DFT results

Na3CeSc2S6 (space group C2/m) / r²SCAN / n(Ce 5d) per atom summed over filled states 1.8 / n(Ce 4f) per atom summed over filled states 1.2 / barycentre of the filled part of the Ce 4f band referenced to the valence band edge E<sub>v</sub> -0.36 eV / n(Sc 3d) per atom summed over filled states 1.5 / n(S 3p) per atom summed over filled states 4.9 / barycentre of the filled part of the S 3p band referenced to the valence band edge E<sub>v</sub> -3.55 eV
HfMnZn<sub>4</sub> (space group F-43m) / r²SCAN / n(Hf 5d) per atom summed over filled states 3.7 / DOS-weighted average of E − E<sub>F</sub> over occupied Hf 5d states -2.28 eV / n(Mn 3d) per atom summed over filled states 5.8 / DOS-weighted average of E − E<sub>F</sub> over occupied Mn 3d states -2.51 eV / n(Zn 3d) per atom summed over filled states 9.9 / DOS-weighted average of E − E<sub>F</sub> over occupied Zn 3d states -7.83 eV
BaPd<sub>2</sub>In (space group P6<sub>3</sub>/mmc) / r²SCAN / n(Ba 5p) per atom summed over filled states 6.0 / DOS-weighted average of E − E<sub>F</sub> over occupied Ba 5p states -13.87 eV / n(Pd 4d) per atom summed over filled states 9.5 / DOS-weighted average of E − E<sub>F</sub> over occupied Pd 4d states -2.79 eV / n(In 5s) per atom summed over filled states 1.4 / DOS-weighted average of E − E<sub>F</sub> over occupied In 5s states -5.84 eV
cubic samarium oxide / r²SCAN / n(Sm 5d) per atom summed over filled states 1.2 / barycentre of the filled part of the Sm 5d band referenced to the valence band edge E<sub>v</sub> -1.78 eV / n(O 2p) per atom summed over filled states 4.9 / barycentre of the filled part of the O 2p band referenced to the valence band edge E<sub>v</sub> -1.22 eV
Sr<sub>2</sub>SnGeN (space group P2<sub>1</sub>/m) / r²SCAN+rVV10 / n(Ge 4p) per atom summed over filled states 2.7 / DOS-weighted average of E − E<sub>F</sub> over occupied Ge 4p states -3.54 eV / n(N 2p) per atom summed over filled states 4.5 / DOS-weighted average of E − E<sub>F</sub> over occupied N 2p states -3.21 eV
CsV<sub>2</sub>OS<sub>2</sub> (space group P4/mmm) / r²SCAN / n(Cs 5p) per atom summed over filled states 6.0 / DOS-weighted average of E − E<sub>F</sub> over occupied Cs 5p states -9.54 eV / n(V 3d) per atom summed over filled states 3.5 / DOS-weighted average of E − E<sub>F</sub> over occupied V 3d states -2.15 eV / n(O 2p) per atom summed over filled states 5.0 / DOS-weighted average of E − E<sub>F</sub> over occupied O 2p states -5.97 eV
Ca<sub>3</sub>SbAs (space group Pmmn) / r²SCAN+rVV10 / n(As 4p) per atom summed over filled states 5.0 / barycentre of the filled part of the As 4p band referenced to the valence band edge E<sub>v</sub> -1.62 eV
C<sub>13</sub>H<sub>10</sub>ClFO<sub>3</sub>S<sub>2</sub> (space group P-1) / r²SCAN+rVV10 / n(C 2p) per atom summed over filled states 2.6 / barycentre of the filled part of the C 2p band referenced to the valence band edge E<sub>v</sub> -5.39 eV / n(H 1s) per atom summed over filled states 0.7 / barycentre of the filled part of the H 1s band referenced to the valence band edge E<sub>v</sub> -5.47 eV / n(O 2p) per atom summed over filled states 4.4 / barycentre of the filled part of the O 2p band referenced to the valence band edge E<sub>v</sub> -3.68 eV